First-principles data

zero-bias junction of FE HfO2(001) (Pca2_1) with N-terminated TiN(111) on both sides, slab spanning 8 cation planes, NaCl-structure TiN constrained to the film's in-plane lattice, one domain, abrupt interfaces, P referenced to cubic fluorite and directed away from the interface where plane numbering starts | r2SCAN+rVV10 (remark: not checked against measurements; an electrode reconstructed) | mean QTAIM charge of the cations in cation plane 1: 2.61 e | mean QTAIM charge of the cations in cation plane 2: 2.65 e | mean QTAIM charge of the cations in cation plane 3: 2.65 e | mean QTAIM charge of the cations in cation plane 4: 2.65 e | mean QTAIM charge of the cations in cation plane 5: 2.65 e | mean QTAIM charge of the cations in cation plane 6: 2.66 e